Simulation summary

When C₂₄H₁₅BiF₆O₈S₈ (#2) is calculated with r2SCAN+D3(BJ), the ΔHf is -0.46 eV atom⁻¹.

We ran PET-MAD-S 1.6 (machine-learned potential) on ordered Ta₀.₇₅Nb₀.₂₅Ru (#139) and found that its ΔHf is -0.33 eV atom⁻¹.

When Zr2AgAuZn4 (Amm2) is calculated with HSE06, the ΔHf is -0.29 eV atom⁻¹.

When AlBiH₆ (#225) is calculated with RPA@r2SCAN, the ΔHf is 0.40 eV atom⁻¹.

We ran r2SCAN on NiTiY (#62) and found that its ΔHf is -0.26 eV atom⁻¹.

When Al₄B₃N₃As₄ (#160) is calculated with vdW-DF-C09 (remark: doubtful: it includes the strain energy of another functional's geometry), the ΔHf is -0.28 eV atom⁻¹.

We ran r2SCAN+rVV10 on ScHfPd4Si2 (Amm2) and found that its ΔHf is -0.90 eV atom⁻¹.

When D019 SnFe₃ is calculated with SevenNet-0 (machine-learned potential), the ΔHf is -0.02 eV atom⁻¹.